Formula; Symmetry; System; Theory; Result
NaGeSb; P3m1; -; DFT-PBEsol; lowest optical phonon at the zone centre (negative if imaginary) 85.76 cm⁻¹
PdCo2InSb; P3m1; -; DFT (LDA); volume 15.5 Å³/atom
Re2SSeTe2; P3m1; -; rVV10; formation energy 0.08 eV/atom
V3Mo2; R-3m; pressurized to 3 GPa; DFT-HSE06; volume 13.7 Å³/atom